Calculated properties

| Crystal | Symmetry | Functional | Remark | ΔEf [eV/atom] | measured |
|---|---|---|---|---|---|
| Nb4 Ni9 Ti2 | Cm | r2SCAN+rVV10 | doubtful: it includes the strain energy of another functional's geometry | -0.17 | - |
| Cr4 W5 | I4/mmm | PBEsol | - | 0.08 | - |
| hexagonal tantalum disilicide | - | SCAN | doubtful: it includes the strain energy of another functional's geometry | -0.42 | formation enthalpy -27.9 kcal/mol (298 K) |
| Ca2MgPt4Ge3 | P-4m2 | AM05 | doubtful: it includes the strain energy of another functional's geometry | -0.77 | - |
| RbFeCl3 | Pm-3m | revTPSS | doubtful: it includes the strain energy of another functional's geometry | -1.21 | - |
| Al2 Cu1 Ni1 Rh2 | Cmmm | r2SCAN | - | -0.30 | - |
| Cs1 Cu1 Se2 Zn1 | Cmme | HSE06 | - | -0.88 | - |
| C3 Mo1 Nb1 V2 | R3m | r2SCAN | - | -0.45 | - |
| Al2 W1 Zr2 | P4/mbm | HSE06 | - | -0.26 | - |
| Cd4 Hg1 S4 Te1 | Cm | mBEEF | doubtful: it includes the strain energy of another functional's geometry | -0.61 | - |
| Pt1 Ru4 | Immm | LAK | doubtful: it includes the strain energy of another functional's geometry | 0.04 | - |
| Co1 Si2 Ti1 Zr1 | C2/m | r2SCAN | - | -0.84 | - |
| C2 Cr1 N2 Ti3 | P3m1 | r2SCAN | - | -0.83 | - |
| Pb5 S3 Se2 Sn1 Te1 | Cm | WC | doubtful: it includes the strain energy of another functional's geometry | -0.55 | - |
| Ag3InSe2 | R32 | HSE06 | doubtful: it includes the strain energy of another functional's geometry | -0.10 | - |
| C1 K1 N1 Se1 | Pbcm | r2SCAN+rVV10 | doubtful: it includes the strain energy of another functional's geometry | -0.44 | - |
| Ba1 Pb3 S4 | Cmmm | AM05 | - | -0.99 | - |
| mu-Ta7Fe6 | - | PET-OMat-S (machine-learned potential) | - | -0.17 | - |
| AgCoS2 | P63/mmc | MACE-MPA-0 (machine-learned potential) | - | -0.26 | - |
| Cu2 Se3 Si1 | Cc | PET-OMat-S+D3(BJ) (machine-learned potential) | - | -0.23 | - |
| Cd1 Pt6 Sc1 | P4/mmm | SevenNet-l3i5 (machine-learned potential) | - | -0.65 | - |
| Na2SnCl4I2 | I4/mmm | PBEsol+D3(BJ) | - | -1.29 | - |
| La1 Pd2 Zn2 | I4/mmm | MACE-MPA-0 (machine-learned potential) | - | -0.65 | - |
| Al6 Cu1 Ir1 Pt1 | P4mm | PBEsol | - | -0.41 | - |
| Au3 In1 Mg4 | R-3m | PET-OMAD-S (machine-learned potential) | - | -0.47 | - |
| Ga1 Nb1 O6 Sr2 | I4/m | WC | doubtful: it includes the strain energy of another functional's geometry | -2.80 | - |
| ScPt5Pb2 | I4/mmm | PBEsol | - | -0.54 | - |
| Ge1 Si5 | P3m1 | LAK | doubtful: it includes the strain energy of another functional's geometry | 0.04 | - |
| Au1 Sn3 Sr1 | I4mm | SCAN+rVV10 | doubtful: it includes the strain energy of another functional's geometry | -0.55 | - |
| As4 Au1 Hf2 | P-4m2 | PBEsol | - | -0.62 | - |
| PtGeS | Pca21 | HSE06 | doubtful: it includes the strain energy of another functional's geometry | -0.71 | - |
| Ag1 Hf1 Zr1 | P4/nmm | RPA@r2SCAN | - | -0.09 | - |